DFT results

With HSE06 hybrid DFT, we obtain for the HgFr2F2Cl2(100) surface [I4/mmm, No. 139] (12.4 Å thin film) an average nearest-neighbour interatomic distance of 2.623 Å, a geometric slab thickness excluding atomic radii of 10.43 Å and a shortest interatomic distance d_min of 2.403 Å. Calculations on a (100)-oriented surface of Ti2NbAl5 intermetallic [I4/mmm, No. 139] (9.8 Å thin film) with r2SCAN meta-GGA yield an average nearest-neighbour interatomic distance of 2.744 Å, a geometric slab thickness excluding atomic radii of 7.987 Å and a shortest interatomic distance d_min of 2.670 Å. Calculations on a (110)-oriented surface of Ba4Mg3Ag intermetallic [P4/mmm, No. 123] (8.9 Å thin film) with r2SCAN meta-GGA yield an average nearest-neighbour interatomic distance of 3.584 Å, a geometric slab thickness excluding atomic radii of 6.251 Å and a shortest interatomic distance d_min of 3.364 Å. Calculations on the (11-20) surface of Ca4PdAu2Ag [R-3m] (7.6 Å film) with r2SCAN meta-GGA yield an average nearest-neighbour interatomic distance of 2.963 Å, a geometric slab thickness excluding atomic radii of 5.238 Å and a shortest interatomic distance d_min of 2.869 Å. With r²SCAN+D3(BJ), we obtain for a freestanding sheet of bismuth telluride Bi2Te3 [Pnma, No. 62] (1-layer-thick film) an average nearest-neighbour interatomic distance of 2.977 Å, a vertical distance between the top and bottom atoms of 6.641 Å, a unit cell dimension a of 4.371 Å and a lattice constant b of 10.82 Å. Calculations on a freestanding sheet of niobium selenide Nb2Se3 [P3m1, No. 156] (3 monolayers) with r²SCAN+D3(BJ) yield an average nearest-neighbour interatomic distance of 2.592 Å, a vertical distance between the top and bottom atoms of 26.56 Å and a mean interlayer distance of 9.871 Å. Calculations on a (010)-oriented surface of Hf2NbAl intermetallic [Cmcm, No. 63] (9.9 Å thin film) with r2SCAN meta-GGA yield an average nearest-neighbour interatomic distance of 2.863 Å, a geometric slab thickness excluding atomic radii of 7.802 Å and a shortest interatomic distance d_min of 2.820 Å. With HSE06 hybrid DFT, we obtain for the (010) surface of SrTlO2Br [P21/m] (8.7 Å film) an average nearest-neighbour interatomic distance of 2.285 Å, a geometric slab thickness excluding atomic radii of 7.235 Å and a shortest interatomic distance d_min of 1.970 Å. With HSE06 hybrid DFT, we obtain for the (100) surface of In3GaAlSb5 [Imm2] (6.8 Å film) an average nearest-neighbour interatomic distance of 2.739 Å, a geometric slab thickness excluding atomic radii of 5.176 Å and a shortest interatomic distance d_min of 2.659 Å. With r2SCAN meta-GGA, we obtain for the eta-Ti3N2(11-20) surface (8.9 Å thin film) an average nearest-neighbour interatomic distance of 2.006 Å, a geometric slab thickness excluding atomic radii of 7.367 Å and a shortest interatomic distance d_min of 1.892 Å. With r2SCAN meta-GGA, we obtain for a (010)-oriented surface of Ni3AgSn2Bi intermetallic [Cm, No. 8] (6.3 Å thin film) an average nearest-neighbour interatomic distance of 2.547 Å, a geometric slab thickness excluding atomic radii of 4.359 Å and a shortest interatomic distance d_min of 2.451 Å. With r2SCAN meta-GGA, we obtain for a (001)-oriented surface of tantalum molybdenum oxide Ta2MoO6 [P42/mnm, No. 136] (12.8 Å thin film) an average nearest-neighbour interatomic distance of 1.970 Å, a geometric slab thickness excluding atomic radii of 11.54 Å and a shortest interatomic distance d_min of 1.930 Å. With r2SCAN meta-GGA, we obtain for a (100)-oriented surface of platinum aluminum germanide Pt7AlGe2 [I4/mmm, No. 139] (6.0 Å thin film) an average nearest-neighbour interatomic distance of 2.519 Å, a geometric slab thickness excluding atomic radii of 4.381 Å and a shortest interatomic distance d_min of 2.433 Å. Calculations on a (100)-oriented surface of CoPdNi2 intermetallic [I-4m2, No. 119] (5.4 Å thin film) with GGA-PBEsol yield an average nearest-neighbour interatomic distance of 2.478 Å, a geometric slab thickness excluding atomic radii of 3.686 Å and a shortest interatomic distance d_min of 2.453 Å. Calculations on a (110)-oriented surface of RhPdZnAl intermetallic [P4mm, No. 99] (6.4 Å thin film) with r2SCAN meta-GGA yield an average nearest-neighbour interatomic distance of 2.540 Å, a geometric slab thickness excluding atomic radii of 4.412 Å and a shortest interatomic distance d_min of 2.457 Å. Calculations on a (10-10) surface slab of barium titanium manganese selenide Ba2TiMnSe6 (approximately 12 Å thick, with Te on the outermost Se sites) with GGA-PBEsol yield an average nearest-neighbour interatomic distance of 2.638 Å, a vertical distance between the top and bottom atoms of 10.55 Å and a nearest-neighbour distance from a substitution site to the rest of the slab of 2.618 Å.